According to DFT-r2SCAN, migration of the palladium interstitial in o-HfO₂ (space group Pca2₁, #29) (path: the lowest for long-range travel along one line, charge +2) (remark: not checked against measurements) has a migration energy barrier of 2.10 eV. At the rev-vdW-DF2 level, N₂H₄ on F/Mo(110) at an F precoverage of 10.7 atoms/nm² (1.12 nm² cell) (remark: the layer has a lower arrangement that the search missed) shows a d_min(N–Mo), adsorbate N to surface Mo of 2.26 Å, an adsorbate N–H bond length of 1.03 Å and a d(N–N) in the adsorbate of 1.46 Å. At the scalar-relativistic ωB97M-V level, the Fe + Hg system (two neutral atoms in free space) (lowest electronic state found, relative to the separate atoms) (remark: not checked against measurements) shows a potential energy of interaction with the atoms 0.35 Å apart of 7472.1 eV, a potential energy of interaction with the atoms 0.4 Å apart of 5076.8 eV, a potential energy of interaction with the atoms 0.45 Å apart of 3575.0 eV, a potential energy of interaction with the atoms 0.5 Å apart of 2585.7 eV, a potential energy of interaction with the atoms 0.6 Å apart of 1394.1 eV and a potential energy of interaction with the atoms 0.7 Å apart of 770.9 eV. According to HSE06 on r²SCAN+rVV10 geometries, tetragonal HfO₂:Lu,Nb (P42/nmc, 12.5% Lu and 12.5% Nb relative to all cations) (stress-free, one quasi-random Hf24Lu4Nb4O64 cell) (remark: not checked against measurements) has a highest occupied electronic level measured from that of the polar Pca2_1 structure, with energies lined up at the anions of -0.10 eV and a CBO with respect to the polar Pca21 phase, aligned at the anions of 0.11 eV. At the optB86b-vdW on r²SCAN geometries level, a gold-on-scandium substitution in Al₃Sc (space group Pm-3m, #221) (rich limits set by the pure elements or spontaneous vacancies, ignoring other compounds) (remark: not checked against measurements) shows a heat of solution of bulk gold at the Al-rich limit of 0.49 eV and a heat of solution of bulk gold at the Sc-rich limit of 2.41 eV. According to LDA on rescaled PBEsol geometries, the step along [1-10] on the (110) surface of W (space group Im-3m) (unreconstructed, one layer high, from the vicinal (5 5 -2) surface with terraces 7.9 Å wide) (remark: the same calculation in r2SCAN+rVV10 missed its lab check) has a step formation energy E_step per unit cell along the step of 1039 meV and a step formation energy β per unit length of 233.8 meV/Å. At the r²SCAN+rVV10 level, the reaction Si-H* + SiMe3(NMe2) → Si-SiMe3* + HNMe2 (ligand exchange on a hydrogen-ended surface) on Si(111), with one H on each top Si atom (1.15 nm² cell) shows a r(Si-Si), bond formed, in the product geometry of 2.39 Å. At the DFT-r2SCAN level, TlMo3Te3 (space group P63/m) (r2SCAN structure) (remark: without dispersion, so weakly bound layers or chains may lie too far apart; its Fermi surface is small, so slight doping could change this greatly) shows a Sharvin conductance per unit area through the (0001) plane of 0.0951 ×10¹⁵ S/m², a Sharvin conductance per unit area through the (10-10) plane of 0.00608 ×10¹⁵ S/m², a Sharvin conductance per unit area through the (11-20) plane of 0.00620 ×10¹⁵ S/m² and a Sharvin conductance per unit area through the (10-11) plane of 0.0835 ×10¹⁵ S/m². At the r²SCAN on r²SCAN+rVV10 geometries level, the reaction Si-O + HF → Si-F + H-O of one molecule with one Si-O bond in amorphous phase of SiO₂ (at one 1.63 Å bond picked for a low transition state, with the attacked Si bonded to 4 O, and the leaving O to 2 Si at an angle of 125° to the bond) (remark: not checked against measurements; a learned potential made the glass) shows a pre-reactive complex energy relative to the separated reactants (free molecule and empty glass) of -0.31 eV. According to transition-state theory on optB88-vdW//r²SCAN+rVV10, pyridine adsorbed on OH- and NH-terminated β-Si₃N₄(0001) (6.0 OH/nm², 6.0 NH/nm²) (1.50 nm² cell) (remark: not checked against measurements; the slab has a lower form) has an Arrhenius parameter E_a of molecular desorption at 250 °C of 0.79 eV, a log10 k_des (k_des in s⁻¹) for desorption of the intact molecule at 150 °C of 6.9, a log10 k_des (k_des in s⁻¹) for desorption of the intact molecule at 250 °C of 8.8, a log10 k_des (k_des in s⁻¹) for desorption of the intact molecule at 350 °C of 10.0 and a log10 k_des (k_des in s⁻¹) for desorption of the intact molecule at 450 °C of 10.8. According to HSE06-D3(BJ)//r²SCAN+rVV10, the reaction O-[C3H9Si]* + MoCl5 → O-MoCl4* + [C3H9Si]Cl at a full inhibitor layer of (dimethylamino)trimethylsilane (bound by SiMe3(NMe2) + H* → SiC3H9* + C2H7N; 3.0 per nm²) on hydroxylated m-ZrO₂(-111), bridging OH coverage 4.5 nm⁻² (1.33 nm² cell) (remark: not checked against measurements; a higher saddle may lie on the way; a surface atom is drawn up, over an unknown barrier; an unconfirmed saddle; other bonds change too) has a transition-state energy relative to the separated reactants of -0.13 eV and an activation energy from the adsorbed state of 0.42 eV. At the rev-vdW-DF2 level, the reaction Rh(CH3C(O)CHC(CH2)O)(acac)2* → Rh(acac)2* + CH3C(O)CHC(CH2)O* on Si-terminated MnP-type RhSi(011) (axes b < a < c) (acac: acetylacetonate) (remark: this method missed its lab check; the barrier may be too low, as DFT didn't follow the whole path; the saddle is mainly another motion than the bond's breaking) shows a forward barrier E_a,fwd, referenced to the adsorbed reactant of 1.17 eV. At the HSE06 on r²SCAN geometries level, an O atom (bonded to 2 Ga and 1 Zn; 2.98 Å from the defect) at an O vacancy (charge 0; the missing O was bonded to 1 Ga and 2 Zn; nearest metals Ga at 1.4 Å, Zn at 1.6 Å, Zn at 2.2 Å, Ga at 3.1 Å and Ga at 3.5 Å) in amorphous GaZnO_x (Ga/Zn = 1/1) (remark: such values missed their lab check; a learned potential made the glass) shows a ¹⁷O C_Q of 4.86 MHz. According to r²SCAN+rVV10, the reaction SiCl3CH3(g) → SiCl2CH3* + Cl* (dissociative adsorption; SiCl2CH3 goes to the C atom and Cl to the Si atom) at an atom of a step's edge and the lower terrace's nearest (bare Si and bare C) on otherwise H-covered 4H-SiC(000-1) with bilayer steps (2.62 nm² cell) (remark: not checked against measurements) has an adsorption energy of the reactant before it reacts (negative values mean binding) of -0.51 eV and a reaction energy relative to the separated reactants of -0.96 eV. At the r²SCAN on PBEsol geometries level, randomly distributed substitutional Si on Ni sites in NiSi (space group Pnma, #62) (3.1 per 100 lattice sites, or 6% of the Ni sites) (remark: a cell changed shape, which a film might not allow) shows a N(E_F) of 0.31 states/(eV atom). At the DFT (LDA) level, Ge-doped polar orthorhombic Hf₀.₂₅Zr₀.₇₅O₂ (Pca2₁) with Ge on 6.25% of cation sites (stress-free, one quasi-random Zr23Hf7Ge2O64 cell, uniform polarization reversal through the tetragonal structure) (remark: not checked against measurements) shows a switching barrier E_b of 25.6 meV per formula unit, an energy of the switched state relative to the initial state, with the dopant sites unchanged of 8.8 meV per formula unit and a P_s along c (ΔP/2) of 48.5 μC/cm2. According to LAK on r²SCAN geometries, GaAs (space group F-43m) doped with Si to 1.4×10²¹ cm⁻³ (6.25% substitution of Ga) (periodic array of neutral dopants, at the undoped r2SCAN lattice, no spin-orbit coupling) (remark: the same calculation in HSE06 missed its lab check) has a calculated bandgap shift upon doping, measured between the host-like band edges of -0.074 eV. At the r²SCAN-D4//ωB97X-D3(BJ) level, the electron-induced loss of a singly charged chlorine cation from gas-phase IrOCl leaving neutral IrO and 2 free electrons (remark: not checked against measurements; a ground state's spin is unsure) shows a thermodynamic energy threshold E_thr at 0 K of 17.35 eV. According to transition-state theory on rev-vdW-DF2//r²SCAN+rVV10, the reaction aniline → NHPh* + H* (by N-H scission, on the surface's metal atoms) on bare tetragonal W2N(001), of the β-Mo2N type (1.46 nm² cell, gas at 10 Pa) (remark: this method missed its lab check on sticking probabilities; its electronic state is in doubt; the slab has a lower form; with estimated vibrations) has a common logarithm of the forward reaction rate coefficient (per second, from the adsorbed state) at 250 °C of 4.8. According to r²SCAN with HSE06 band edges, an antimony-on-zirconium substitution in ordered Hf₀.₅Zr₀.₅O₂ (space group Cmmm, #65) (with the pure elements as reservoirs) (remark: not checked against measurements) has a formation energy (E_F = E_g/2) of 6.53 eV and a defect charge state q (E_F at midgap) of 1 e. According to DFT-r2SCAN, O in an interstitial site of the Σ3 (111)[1-10] symmetrical tilt boundary in CsCl-structured RhAl (one solute atom per 0.61 nm²) (remark: not checked against measurements; the fracture surfaces are metastable) has a change in ideal work of separation per segregant atom, Rice-Wang thermodynamic model, segregant at its most favourable site on either fracture surface (negative if embrittling) of -1.92 eV, a change in work of separation per area, solute in the most favourable surface site on either side of the fracture of -0.50 J m-2 and a ΔE_seg,surf vs interstitial site in bulk RhAl, most stable site on either fracture surface, negative if bound of -3.19 eV. According to DFT (LDA), Hf-doped zinc-blende AlN (12.5% of cation sites) with 4.17% compensating cation vacancies (stress-free, one quasi-random Al40Hf6N48 cell) (remark: not checked against measurements) has a lattice constant a of 4.399 Å. According to RPBE//rev-vdW-DF2, the breakup of surface-bound SiI₃OCH(CH₃)₂ into surface-bound SiI₂OCH(CH₃)₂ and I fragments on (021)-oriented, Si-terminated C49 TiSi₂ (crystal axes chosen so that a < c < b) (remark: not checked against measurements) has a Δ_rE for separately adsorbed species of -1.08 eV. According to DFT-HSE06, defect complex of an oxygen vacancy and an added nitrogen atom near the a-HfO₂/a-In₃GaZn₂O₈ heterointerface (6.4 Å into the amorphous In3GaZn2O8 from interface 1) (remark: one site in one model; this method missed its lab check) has an isotropic 14N hyperfine parameter at the most spin-polarized atom in charge state +2 of 34.6 MHz.